At the r2SCAN+U level, rhombohedral BCAO (R-3, No. 148) (for T = 600 K) shows a lattice thermal conductivity of 1.6 W/(m K), an isotopically pure lattice thermal conductivity of 1.6 W/(m K), a lattice thermal conductivity in 100 nm grains of 1.5 W/(m K), a lattice thermal diffusivity of 0.57 mm²/s, an isochoric heat capacity of 2.89 MJ/(m³ K) and a heat capacity weighted anharmonic linewidth percent of frequency of 5.3. At the r2SCAN meta-GGA level, orthorhombic CaBaO2 (Pnma, No. 62) (for T = 600 K) shows a median free path (heat carriers) of 9.1 nm, a median speed (heat carriers) of 2.5 km/s and a median lifetime (heat carriers) of 3.3 ps. At the r2SCAN meta-GGA level, tetragonal TaIrO4 (I4_1md, No. 109) shows a largest shear thickness coupling k2 of 2.8 %, a largest clamped film e31f of 0.97 C/m² and a largest harvesting figure of 4.6 GPa. According to r2SCAN+U and HSE06, tetragonal Mn2CaSr3O8 (P4mm, No. 99) has a largest longitudinal e of 0.25 C/m², a largest longitudinal d of 1.5 pC/N, a largest shear d of 4.1 pC/N, a size of hydrostatic d of 0.8 pC/N, a largest longitudinal g of 7.9 mV m/N and a largest thickness coupling k2 of 0.2 %. At the r2SCAN+U level, rhombohedral TaCrMn2O6 (R3, No. 146) shows a rms displacement along one axis at 0 K (Mn) of 0.045 Å, a rms displacement along one axis at 0 K (Cr) of 0.035 Å, a rms displacement along one axis at 0 K (Ta) of 0.027 Å and a rms displacement along one axis at 0 K (O) of 0.055 Å. At the r2SCAN+SOC level, holes in La2O2(O2) (C2/m) shows a highest power factor over relaxation time (300 K) of 17 ×10¹⁰ W/(m K² s), a highest power factor over relaxation time (600 K) of 37 ×10¹⁰ W/(m K² s) and a highest power factor over relaxation time (900 K) of 43 ×10¹⁰ W/(m K² s). At the r2SCAN+U level, monoclinic VAlGa2O6 (C2/c, No. 15) (for T = 600 K) shows a lattice thermal conductivity within one 100 nm grain (a) of 5.0 W/(m K), a lattice thermal conductivity within one 100 nm grain (b) of 6.0 W/(m K) and a lattice thermal conductivity within one 100 nm grain (c) of 7.6 W/(m K). According to HSE06 hybrid DFT, the 2p3/2 core orbital of zinc in chalcopyrite zinc silicon arsenide has a binding energy from the valence band top of 1018.53 eV. According to r2SCAN meta-GGA, monoclinic ZnBa2O3 (C2/c, No. 15) has a rms displacement at 298 K (Ba, a) of 0.103 Å, a rms displacement at 298 K (Ba, b) of 0.087 Å, a rms displacement at 298 K (Ba, c) of 0.085 Å, a rms displacement at 298 K (Zn, a) of 0.086 Å, a rms displacement at 298 K (Zn, b) of 0.081 Å and a rms displacement at 298 K (Zn, c) of 0.080 Å. At the r2SCAN+rVV10 level, orthorhombic Ga2BaTe2S2 (Cccm, No. 66) (for T = 300 K) shows a frequency below which heat is carried in 100 nm grains (50%) of 43 cm-1 and a frequency below which heat is carried in 100 nm grains (90%) of 177 cm-1. According to r2SCAN meta-GGA, monoclinic BiCd4O10B3 (Cm, No. 8) has a switching barrier upper bound of 311 meV/atom, an ideal switching field upper bound of 194 MV/cm and a non-polar reference's energy above the crystal of 311 meV/atom. At the r2SCAN+SOC level, conduction electrons in rhombohedral tricalcium tungstate (R-3, No. 148) shows a Seebeck coefficient at 600 K (doping 1e+18 per cm³) of -738 μV/K, a Seebeck coefficient at 600 K (doping 1e+19 per cm³) of -539 μV/K, a Seebeck coefficient at 600 K (doping 1e+20 per cm³) of -341 μV/K and a Seebeck coefficient at 600 K (doping 1e+21 per cm³) of -144 μV/K. According to HSE06+SOC, holes in RbLiCrO4 (P31c) has a Seebeck coefficient at 600 K (doping 1e+18 per cm³) of 819 μV/K, a Seebeck coefficient at 600 K (doping 1e+19 per cm³) of 620 μV/K, a Seebeck coefficient at 600 K (doping 1e+20 per cm³) of 422 μV/K and a Seebeck coefficient at 600 K (doping 1e+21 per cm³) of 225 μV/K. According to r2SCAN meta-GGA, MgZnO2 (Pmc21) has a largest longitudinal e of 1.45 C/m², a largest longitudinal d of 15.5 pC/N, a largest shear d of 19.5 pC/N, a size of hydrostatic d of 1.6 pC/N, a largest longitudinal g of 156 mV m/N and a largest thickness coupling k2 of 14.2 %. At the r2SCAN and HSE06 level, triclinic WMg2AgO6 (P1, No. 1) (remark: signs depend on the cell's orientation) shows a piezoelectric strain coefficient (d21) of -0.6 pC/N, a piezoelectric strain coefficient (d22) of 1.3 pC/N, a piezoelectric strain coefficient (d23) of 1.3 pC/N, a piezoelectric strain coefficient (d24) of 9.6 pC/N, a piezoelectric strain coefficient (d25) of 4.1 pC/N and a piezoelectric strain coefficient (d26) of 2.3 pC/N. At the HSE06+SOC level, electrons in Ca5Al6O14 (Cmc21) shows a Seebeck coefficient at 300 K (doping 1e+18 per cm³) of -387 μV/K, a Seebeck coefficient at 300 K (doping 1e+19 per cm³) of -198 μV/K and a Seebeck coefficient at 300 K (doping 1e+20 per cm³) of -60 μV/K.